Calculated properties

Within DFT-LDA, CsBeAs [C2/m, #12] (remark: doubtful) is found to have a hole effective mass (harmonic mean over directions) of 0.360 m0.

Within DFT-LDA, ScSi$_2$NbO$_8$ [I$\bar{4}$m2, #119] is found to have a hole effective mass (harmonic mean over directions) of 2.360 m0.

BaBeSnO$_4$ [Cm, #8] was studied in DFT (PBEsol), where its hole effective mass (harmonic mean over directions) equals 2.658 m0.

InAl$_3$BP$_5$ [R3m, #160] was studied in DFT (PBEsol) (remark: doubtful: the gap is so narrow that the bands may be inverted), where its hole effective mass (harmonic mean over directions) equals 0.332 m0.

Within r2SCAN+rVV10, Ca$_4$AsSe$_2$Cl [I4/mmm, #139] (remark: doubtful) is found to have a hole effective mass (harmonic mean over directions) of 0.650 m0.

Within r2SCAN+D3(BJ)-ATM, ordered AgAl$_{0.5}$Ga$_{0.5}$S$_2$ [I$\bar{4}$, #82] is found to have a hole effective mass (harmonic mean over directions) of 0.756 m0, a maximum zone-centre vibrational frequency of the computational cell of 440.6 cm^-1 and a mixing energy relative to AgGaS$_2$ and AgAlS$_2$ in the I$\bar{4}$2d structure of 1.242 meV atom⁻¹.

Cu2ZnTiS4 [I-42m] was studied in AM05 (remark: doubtful), where its hole effective mass (harmonic mean over directions) equals 2.423 m0.

Within r2SCAN+D3(BJ), LaH$_2$I [P$\bar{3}$m1, #164] (remark: doubtful: two programs disagree under rVV10) is found to have a hole effective mass (harmonic mean over directions) of 1.478 m0.

AgZnInSeS2 [P1] was studied in DFT (PBEsol) (remark: doubtful: the gap is so narrow that the bands may be inverted), where its hole effective mass (harmonic mean over directions) equals 0.983 m0.

Within HLE16, LaAuO3 [Ama2] is found to have a hole effective mass (harmonic mean over directions) of 2.187 m0.

BaYS2F [P4/mmm] was studied in GLLB-SC, where its hole effective mass (harmonic mean over directions) equals 0.672 m0.

Within r2SCAN+D3(BJ)-ATM, Bi$_3$SbO$_2$Te$_4$ [Cm, #8] (remark: doubtful) is found to have a hole effective mass (harmonic mean over directions) of 0.515 m0.

CsBrF2 [P63/mmc] was studied in BLYP (remark: doubtful: it relaxed to a cell whose proportions differ from the given one's by over 8%), where its hole effective mass (harmonic mean over directions) equals 4.149 m0, its shear modulus (VRH average) equals 1.71 GPa, its Young's modulus (Voigt–Reuss–Hill average) equals 4.89 GPa, its C$_{11}$ equals 16.38 GPa and its C$_{12}$ equals 10.11 GPa.

Within DFT (PBEsol), HfZrN2O [I4mm] (remark: doubtful) is found to have a hole effective mass (harmonic mean over directions) of 0.581 m0.

HfTiO6 [Pm] was studied in AK13 (remark: doubtful), where its hole effective mass (harmonic mean over directions) equals 6.894 m0.

H2AsPZrO6 [P3] was studied in r2SCAN meta-GGA, where its hole effective mass (harmonic mean over directions) equals 4.692 m0.